* Sc4TiIn3 in I4/mmm: r2SCAN formation energy -0.45 eV per atom